Simulation summary

[r2SCAN+rVV10] HgSbP [P3m1]: average Hg Bader charge = -0.01 e, average Sb Bader charge = 0.56 e, average P Bader charge = -0.55 e
[DFT-HSE06] Co1 Li1 O4 Rb2 [Fddd]: maximum absolute site-projected moment within Co spheres = 2.39 μ_B, maximum absolute site-projected moment within O spheres = 0.30 μ_B
[DFT-r2SCAN] Cu3 Ge1 S2 Se2 [C2]: Cu 3d contribution to N(EF) in states per eV per Cu atom = 0.64, Ge 4s contribution to N(EF) in states per eV per Ge atom = 0.011, Ge 4p contribution to N(EF) in states per eV per Ge atom = 0.044, Se 4p contribution to N(EF) in states per eV per Se atom = 0.69, S 3p contribution to N(EF) in states per eV per S atom = 0.50
[DFT-r2SCAN] Ni2 Ta1 Zr3 [Fmm2]: minimum Ni–Ni interatomic distance = 2.56 Å, Ta–Ni nearest-neighbor distance = 2.69 Å, Zr–Ni nearest-neighbor distance = 2.71 Å
[DFT-r2SCAN] Ca1 Fe6 Ge6 [P6/mmm]: Ca 3d contribution to N(EF) in states per eV per Ca atom = 0.17, Fe 3d contribution to N(EF) in states per eV per Fe atom = 0.38, Ge 4s contribution to N(EF) in states per eV per Ge atom = 0.023, Ge 4p contribution to N(EF) in states per eV per Ge atom = 0.11
[DFT-r2SCAN] In1 Ru5 Zr4 [P4/mmm]: compression modulus = 189 GPa
[r2SCAN+rVV10 shifted to the HSE06 gap] caledonite (Pb5Cu2(CO3)(SO4)3(OH)6): RI (long-wavelength limit) = 1.80, high-frequency dielectric constant ε∞ = 3.23, index of refraction at 589 nm = 1.82, optical birefringence (λ → ∞) = 0.035, Δn at 589 nm = 0.035, Abbe value = 48; vs measured: refractive index 1.866 (caledonite, at 589 nm, single value)
[DFT-r2SCAN] Ba1 Ga1 Nd1 O7 Zn3 [P63mc]: Ga 4s PDOS per atom integrated over occupied states = 0.5, occupied Ga 4s band centre relative to the VBM = -5.65 eV, Ga 4p PDOS per atom integrated over occupied states = 0.8, occupied Ga 4p band centre relative to the VBM = -3.59 eV, O 2p PDOS per atom integrated over occupied states = 5.2, occupied O 2p band centre relative to the VBM = -2.21 eV